Calculated properties

Mn segregant at the Ti-terminated Mo(110)/TiN(111) coincidence interface, on the most loosely packed Mo site, 0.98 nm²/solute, 14:13 matched surface cells, rotated 0.8°, TiN strained by 0.2%/-2.7% by r²SCAN (remark: not checked against measurements; an idealized interface, with no sites tried inside the TiN) -> ΔE_seg (bulk Mo substitutional reference, negative = exothermic segregation) -0.01 eV